Calculated properties

AgGa5 (P4/mmm) was studied in r2SCAN, where its absorption of a small sphere in water (400 to 700 nm) equals 2.7 μm²/μm³ and its absorption of a small sphere in water (700 to 1350 nm) equals 0.85 μm²/μm³. Within r2SCAN, Sr₂Ni₂Rh (Immm) is found to have an absorption of a small sphere in water (400 to 700 nm) of 17 μm²/μm³ and an absorption of a small sphere in water (700 to 1350 nm) of 5.5 μm²/μm³. Mg₂Ni₅GeB₂ (P4/mbm) was studied in r2SCAN, where its absorption of a small sphere in water (400 to 700 nm) equals 21 μm²/μm³ and its absorption of a small sphere in water (700 to 1350 nm) equals 6.2 μm²/μm³. Within r2SCAN, YZnAl₄ (Cmcm) is found to have an absorption of a small sphere in water (400 to 700 nm) of 9.5 μm²/μm³ and an absorption of a small sphere in water (700 to 1350 nm) of 3.0 μm²/μm³. Hf₂ZrBi (P4/mmm) was studied in r2SCAN, where its absorption of a small sphere in water (400 to 700 nm) equals 11 μm²/μm³ and its absorption of a small sphere in water (700 to 1350 nm) equals 4.8 μm²/μm³. CaNiRuAs₂ (I4̄m2) was studied in r2SCAN, where its absorption of a small sphere in water (400 to 700 nm) equals 22 μm²/μm³ and its absorption of a small sphere in water (700 to 1350 nm) equals 7.3 μm²/μm³. Sn₃As₄ (C2/m) was studied in r2SCAN+rVV10, where its absorption of a small sphere in water (400 to 700 nm) equals 11 μm²/μm³ and its absorption of a small sphere in water (700 to 1350 nm) equals 4.1 μm²/μm³. Within r2SCAN, Sc₂TaRh₃ (Cmmm) is found to have an absorption of a small sphere in water (400 to 700 nm) of 17 μm²/μm³ and an absorption of a small sphere in water (700 to 1350 nm) of 6.6 μm²/μm³. ZrMo₂Al₄ (I4/mmm) was studied in r2SCAN, where its absorption of a small sphere in water (400 to 700 nm) equals 17 μm²/μm³ and its absorption of a small sphere in water (700 to 1350 nm) equals 5.0 μm²/μm³. IrAu₂Zn₃ (Cmmm) was studied in r2SCAN, where its absorption of a small sphere in water (400 to 700 nm) equals 21 μm²/μm³ and its absorption of a small sphere in water (700 to 1350 nm) equals 4.2 μm²/μm³. Rh₆ZnIn₅ (Cmmm) was studied in r2SCAN, where its absorption of a small sphere in water (400 to 700 nm) equals 18 μm²/μm³ and its absorption of a small sphere in water (700 to 1350 nm) equals 6.5 μm²/μm³. Ti₂TaZn (P4/mmm) was studied in r2SCAN, where its absorption of a small sphere in water (400 to 700 nm) equals 14 μm²/μm³ and its absorption of a small sphere in water (700 to 1350 nm) equals 6.2 μm²/μm³.